DFT results

formula & space group & system & method & remark & result \\
\hline
As2Ga5N2P & R3m, no. 160 & - & PET-OMat-S (machine-learned potential) & - & formation energy -0.14 eV/atom \\
Sn2Te5 (100) & C2/m, no. 12 & 5.8 Å film & HSE06 & - & calculated smallest direct gap 1.572 eV \\
CuGeP2 (110) & I-42d, no. 122 & 7.5 Å film & r2SCAN & - & density of states within about 0.2 eV of the Fermi level 0.320 states/eV per atom \\
PtTe & R-3m & Al substituting for Pt, 1 in 14 & MS-PBEl & - & density of states within about 0.4 eV of the Fermi level 0.464 states/eV per atom \\
BaGa4Pd3 & P4/mmm, no. 123 & - & HISS & - & density of states within about 0.4 eV of the Fermi level 0.341 states/eV per atom \\
Ag4Zn & C2/m, no. 12 & Cu on the Ag site (next to 8 Ag and 4 Zn), 1 in 28 & N12 & - & density of states within about 0.4 eV of the Fermi level 0.262 states/eV per atom \\
O8SiSrV2 & P-3, no. 147 & - & PET-OMat-S (machine-learned potential) & - & shear modulus (Hill average) 42.06 GPa; Young's modulus (Hill average) 108.3 GPa; elastic constant C11 181.4 GPa; elastic constant C12 89.71 GPa; elastic constant C13 41.68 GPa; elastic constant C33 106.1 GPa \\
Mn2Au3Al & P4mm & (110) surface, 7.1 Å film & PBEsol & doubtful & spin polarisation near the Fermi level -19.52 % \\
Ba8Mg (100) & I4/mmm, no. 139 & 14.2 Å film & r2SCAN & - & mean distance to the nearest neighbour 4.040 Å; distance between the film's outermost nuclei 12.53 Å; shortest distance between two atoms 3.904 Å \\
Br2HSr & Pm, no. 6 & - & PET-OMAD-S+D3(BJ) (machine-learned potential) & - & volume 24.0 Å³/atom \\
Ga2Ge3N8Zn3 & P-4, no. 81 & - & r2SCAN & - & formation energy -0.37 eV/atom \\
MoSi2C3 & P63mc & neutral C vacancy (next to 3 Mo and 1 Si), 48-atom cell & HSE06 & - & density of states within about 0.4 eV of the Fermi level 0.220 states/eV per atom \\
cubic O3SrTi & Pm-3m, no. 221 & As on the O site, 1 in 24 & HSE06 & - & net spin moment of the cell 1 μB; largest spin moment on one atom 0.358 μB \\
PtCu6 & I4/mmm & - & r2SCAN & - & formation energy -0.04 eV/atom \\
Ge2O6Zr & C2/c, no. 15 & Sn on the Zr site, 1 in 4 & r2SCAN & - & substitution energy 5.91 eV \\
MoV10 (001) & C2/m, no. 12 & 5.6 Å film & HISS & doubtful: it includes the strain energy of another functional's geometry & surface energy 3.10 J/m2 \\
Ir3La2Ru & P6_3/mmc, no. 194 & - & PET-OMat-S (machine-learned potential) & - & lowest optical phonon at the zone centre (negative if imaginary) 57.41 cm⁻¹ \\
Ir3Y2Zr (10-10) & P6_3/mmc, no. 194 & 14.6 Å film & r2SCAN & - & density of states within about 0.2 eV of the Fermi level 0.569 states/eV per atom \\
Be2Se5Zn3 (11-20) & R3m, no. 160 & 3.8 Å film & sX-LDA & - & calculated smallest direct gap 3.642 eV \\
delafossite AlCuO2 (11-20) & R-3m, no. 166 & 8.5 Å film & rigid-ion Morse (force field) & - & surface energy 1.47 J/m2 \\
BaGa2Ir (10-10) & P6_3/mmc, no. 194 & 11.1 Å film & PBEsol & - & surface energy 1.05 J/m2 \\
O9Te4 & R-3, no. 148 & - & LDA & - & calculated widest gap near the Fermi level 2.302 eV; calculated gap between filled and empty levels 2.302 eV \\
BaLaFeBiO6 & Cm & neutral Bi interstitial, 30-atom cell & PBEsol & - & density of states within about 0.4 eV of the Fermi level 0.354 states/eV per atom; spin polarisation near the Fermi level -43.55 %; net spin moment of the cell 11.12 μB; largest spin moment on one atom 3.011 μB \\
HfCoSi & Pnma & - & LDA & doubtful: it includes the strain energy of another functional's geometry & formation energy -0.94 eV/atom \\
Al2CuSe4 & I-42m, no. 121 & - & SOGGA & - & formation energy -0.54 eV/atom \\
Bi2SSe2 & R3m & sheet, 2 layers & r2SCAN+D3(BJ) & doubtful & electron affinity 5.55 eV \\
AlMo & P4/nmm, no. 129 & - & LDA & - & density of states within about 0.4 eV of the Fermi level 0.525 states/eV per atom \\
NO3Y8 & C222, no. 21 & - & r2SCAN & - & formation energy -1.90 eV/atom \\
CoFeNi4S8 & I-4m2, no. 119 & neutral Co interstitial, 28-atom cell & AM05 & - & density of states within about 0.4 eV of the Fermi level 0.553 states/eV per atom \\
MnMoSc2 (110) & P4mm, no. 99 & 4.3 Å film & r2SCAN & - & density of states within about 0.2 eV of the Fermi level 1.427 states/eV per atom \\
damiaoite (In2Pt) & - & Ta on the Pt site, 1 in 8 & HSE06 & - & density of states within about 0.4 eV of the Fermi level 0.373 states/eV per atom \\
Au2BaSbSn & I-4m2, no. 119 & neutral Sb antisite on the Sn site, 25-atom cell & HSE06 & - & density of states within about 0.4 eV of the Fermi level 0.348 states/eV per atom \\